Simulation summary

## H-covered Ge(110) with one adatom bound to each topmost Ge, etch step (*Ge)(*GeH)2GeH + H2O(g) → (*Ge)(*GeH)GeH(OH) + *GeH2 (H2O breaking the Ge-Ge chain bond), 1.36 nm² cell
HSE06-D3(BJ)//r²SCAN+rVV10 results
remark: its k-points omit Γ, so the gap may be too wide
computed band gap of the thin slab before the reaction step, including surface states: 2.47 eV
vacuum-referenced highest occupied eigenvalue of the slab prior to the step: -5.13 eV
LUMO level of the slab before the etch step (E<sub>vac</sub> = 0): -2.66 eV
computed electronic gap of the thin slab model at the TS geometry, counting surface states: 2.38 eV
computed thin-slab energy gap with the products still on the surface, taking surface states into account: 2.44 eV

## single gas-phase pair of neutral Zr and Ag atoms, lowest electronic state found, head-on collision, by centre-of-mass energy
scalar-relativistic r²SCAN results
remark: not checked against measurements
apsis of the collision at 300 eV: 0.919 Å
apsis of the collision at 1000 eV: 0.686 Å
apsis of the collision at 3000 eV: 0.4843 Å

## amorphous gallium zinc oxide with an atomic Ga:Zn ratio of 1:2, O vacancy (charge +1; the missing O was bonded to 2 Ga and 1 Zn; nearest metals Ga at 1.7 Å, Zn at 1.9 Å, Zn at 2.5 Å, Ga at 3.2 Å and Zn at 3.6 Å)
r2SCAN results
remark: not checked against measurements; a learned potential made the glass; this form is never the stable one in HSE06
standard deviation σ of the entire In, Ga and H hyperfine pattern in ESR: 54.2 mT
standard deviation σ of the entire In, Ga and H hyperfine pattern in ESR after removing the nucleus with the largest contribution: 1.7 mT
PR_spin (fraction of cell, ≈160 atoms): 0.054

## monoclinic HfO2 in P21/c, interstitial Si, with the pure elements as reservoirs
HSE06 results
remark: a lower state may be missing; not checked against measurements
formation energy with the Fermi level at midgap: 1.26 eV
favored charge state for the Fermi level at the gap center: 4 e
E<sub>f</sub>(q = +4, E<sub>F</sub> = E<sub>VBM</sub>): -10.11 eV
E<sub>f</sub>(q = +2, E<sub>F</sub> = E<sub>VBM</sub>): -3.50 eV
E<sub>f</sub>(q = 0, E<sub>F</sub> = E<sub>VBM</sub>): 5.80 eV

## [As(OH)<sub>3</sub>](aq), trigonal pyramidal, singlet
ωB97M-V/SMD//B3LYP-D4 with no outer waters results
IAO partial charge of As: 1.37 e
mean IAO fragment charge per hydroxido ligand: -0.46 e
charge of the most positive hydrogen atom in the intrinsic atomic orbital basis: 0.409 e

## single gas-phase pair of neutral Os and Au atoms, lowest electronic state found, classical scattering by the repulsive part of the potential, by centre-of-mass energy
scalar-relativistic MP2 results
remark: not checked against measurements; less sure, as one determinant describes the pair poorly
momentum transfer cross-section σ<sub>mt</sub> at a collision energy of 100 eV: 5.55 Å²
momentum transfer cross-section σ<sub>mt</sub> at a collision energy of 300 eV: 3.74 Å²

## gaseous CrOCl2⁺, doublet, cation of: dichlorooxochromium
ωB97X-D3(BJ) results
Hirshfeld charge q(Cr): 0.91 e
Hirshfeld charge q(O): -0.09 e
per-atom Cl Hirshfeld charge: 0.09 e
Hirshfeld ρ<sub>s</sub>(Cr): 1.19
Hirshfeld ρ<sub>s</sub>(O): -0.18
spin population (Hirshfeld) of each chlorine atom: -0.01

## the gas-phase ion-pair formation e⁻ + WCl(OH) → W(OH)⁺ + Cl⁻ + e⁻
B2GP-PLYP-D3(BJ)//ωB97X-D3(BJ) results
remark: not checked against measurements; a ground state's spin is unsure
reaction threshold energy from thermochemistry at 0 K: 8.80 eV